Computed values

## the reaction SiI3CH3* → CH3* + SiI3* on Si-terminated HfSi(210) (axes b < c < a)
rev-vdW-DF2 results
remark: this method missed its lab check; it probably has a faster way to split; only an estimate, as no saddle converged
energy of the activated complex relative to the reactant in the gas phase: -1.64 eV

## decomposition of adsorbed RhCl(PF₃)₂ to adsorbed RhCl(PF₃) and adsorbed PF₃ on the Rh(100) surface
rev-vdW-DF2 results
remark: this method missed its lab check; it probably has a faster way to split
energy of the activated complex relative to the reactant in the gas phase: -3.90 eV

## reaction Ru(C2H5)Cp(CO)2* → Ru(cyclo[CCHCHCHCH])(C2H5)(CO)2* + H* on Ru(0001) precovered with 3.1 C2H5 per nm², 1.59 nm² cell
r2SCAN+rVV10//rev-vdW-DF2 results
remark: the same calculation in rev-vdW-DF2 missed its lab check on clean surfaces' barriers; any barrier to entering the layer is left out
energy of the activated complex relative to the reactant in the gas phase: -2.70 eV

## reaction Ni(Me-amd)2* → Ni(CH3NC(CH3)NCH2)(Me-amd)* + H* on Ni/Si-terminated NiSi(111) precovered with 3.9 I per nm², 1.54 nm² cell, Me-amd: N,N'-dimethylacetamidinate
rev-vdW-DF2 results
remark: this method missed its lab check on clean surfaces' barriers; the barrier may be far too high, as the path may not begin at the reactant's lowest pose; the layer rearranges into a higher form than its reference, and a lower one may exist
energy of the activated complex relative to the reactant in the gas phase: -2.35 eV
ETS(covered) − ETS(clean), both relative to the gas phase: 1.12 eV